DFT results

According to LDA, the point defect v(Sc)^{×} (3-fold site) in hexagonal Sc2SeTe2 in P-6m2, #187 (pure-element reservoirs, 35-atom supercell) (remark: doubtful: it includes the strain energy of another functional's geometry) has an E_form of 3.25 eV.
According to r2SCAN+rVV10, a 2D slab of 2H-MoTe2 (2 layers thick) has a cleavage energy E_cl of 0.37 J m⁻².
According to PBEsol, tetragonal ordered Cd0.5Zn0.5O in P-4m2, #115 has a calculated ε(lowest unoccupied) − ε(highest occupied) of 0.000 eV.
At the PBEsol level, a rhombohedral Al2S3(0001) slab in R-3c, #167 (10.9 Å thick) shows a calculated bandgap of 1.30 eV. In experiments on bulk Al2S3 (wurtzite), the band gap is 4.1 eV (298 K).
At the PBEsol level, the point defect v(Ge)^{×} (site 5 of 7) in trigonal ordered Sn0.125Ge0.875 in P3m1, #156 (32-atom simulation cell) shows an average outward movement of the atoms coordinating the defect site of -0.302 Å and a largest host-atom relaxation distance of 0.381 Å.
According to PET-OMat-S (machine-learned potential), rhombohedral AlScBr6 in R-3, #148 has an elastic stiffness c44 of 26.27 GPa and a highest Γ-point phonon frequency of the simulation cell of 272.8 cm⁻¹.
At the PBEsol level, monoclinic ordered Ge1.5Si3.5C in Cm, #8 shows an average volume per atom of 16.8 A^3/atom.
According to PBE, a monoclinic MnTaSi4(100) slab in C2/m, #12 (11.7 Å thick) has a specific surface energy of 1.49 J m⁻².